Computed values

ordered Hf0.5Zr0.5O2 (#7), Pt replacing Hf (PtHf), polar orthorhombic phase, Hf and Zr in alternate (001) planes, charge +1, spin 1/2, about C1 symmetry, nucleus: Zr with 7 O at 2.01 to 2.38 Å, 2.38 Å from the atom with the most spin
functional: DD-PBE0 on HSE06 geometries
Voronoi spin population of the atom: -0.006 electrons